Task: estimate the GGA-PBEsol result for a (112̄0)-oriented surface of CoNiCu₆ in R3m (3.7-Å-thick slab).
Answer: magnetic moment 0.3 μB/atom